DFT results

Crystal; Symmetry; Method; Mean interband ε2 from 800 to 2500 nm
GaZrSb; Fdd2, orthorhombic; DFT (r2SCAN); 31
PdMg₃; P6₃/mmc, hexagonal; DFT (r2SCAN); 23
PtLiF₆; R3̄, rhombohedral; DFT (r2SCAN); 0.26
Cu₂Pd₅Sc; Pbam, orthorhombic; DFT (r2SCAN); 44
WTi₂Ge₂; P4/mbm, tetragonal; DFT (r2SCAN); 41
Ru₂CaGeP; I4mm, tetragonal; DFT (r2SCAN); 15
Ir₄TiMg₃; P4/mmm, tetragonal; DFT (r2SCAN); 18
RuMn₂Sr₃O₉; P3̄m1, trigonal; r2SCAN+U; 5.0
InVSc₂C; P4/mmm, tetragonal; DFT (r2SCAN); 19
SnRu₆Sc₅; Cmmm, orthorhombic; DFT (r2SCAN); 26
Zr₃Hf₂Sc₂; C2/m, monoclinic; DFT (r2SCAN); 38
La3Pt7Si4; C2/m; DFT (r2SCAN); 34